Calculated properties

[r²SCAN] spinel CuHf2S4: ΔH_f = -1.51 eV/atom
[r²SCAN] Bi6Ti3MoO18 in P1: ΔH_f = -2.11 eV/atom
[r²SCAN] Y5Ir2Pd in I4/mcm: ΔH_f = -0.77 eV/atom
[r²SCAN] MnRu3Al4 in I4/mmm: ΔH_f = -0.70 eV/atom
[r²SCAN+U+rVV10] TlMn2InBr8 in C2/m: ΔH_f = -1.04 eV/atom
[r²SCAN] CuGaRhO4 in Imma: ΔH_f = -1.26 eV/atom
[r²SCAN] Hf6PdBi2 in P-62m: ΔH_f = -0.32 eV/atom
[r²SCAN] K2TaH7 in C2/c: ΔH_f = -0.32 eV/atom